{"formula": "silicon (Si)", "case": "Au(Si), charge 0, spin 1/2, about C1 symmetry, nucleus: Si with 3 Si at 2.30 to 2.36 Å and 1 Au at 2.38 Å, 3.95 Å from the atom with the most spin", "xc": "PBEsol on HSE06 geometries", "remark": "not the lowest state that a search found; the ground state is unsure", "N↑ − N↓ in the atom's Voronoi cell [electrons]": 0.030}
{"formula": "4H-SiC", "sg": "P63mc", "case": "vacancy of Si, 4H polytype, charge -1, spin 3/2, on the hexagonal site of Si, about C3v symmetry, nucleus: Si with 4 C at 1.84 to 1.90 Å, 1.84 Å from the atom with the most spin, mean of 3 alike", "xc": "r2SCAN on HSE06 geometries", "N↑ − N↓ in the atom's Voronoi cell [electrons]": 0.005}